DFT results

Formula & Symmetry & Case & Functional & Remark & Result \\
\hline
monoclinic HfO$_2$ & #14 & Cu interstitial (Cu$_\text{i}$), total magnetization (μB): 1 for q = +2, 0 for q = +1 & HSE06 & one vibration describes it poorly; such values missed their lab check & HR factor, q = +2, starting at the q = +1 geometry 80; ħω_eff, charge state q = +2, along the +2/+1 configuration coordinate 21 meV; HR factor, q = +1, starting at the q = +2 geometry 76; ħω_eff, charge state q = +1, along the +2/+1 configuration coordinate 16 meV; emission FWHM at 0 K for electron capture in charge state +2 0.41 eV \\
alpha-quartz SiO$_2$ & #154 & Ga-H pair (Ga$_\text{Si}$–H$_\text{i}$), total magnetization (μB): 0 for q = 0, 1 for q = -1 & r2SCAN & it has rearranged away from the named sites; one charge is never the lowest (negative U); one vibration describes it poorly; from an extrapolated curve; such values missed their lab check & HR factor, q = -1, starting at the q = 0 geometry 72 \\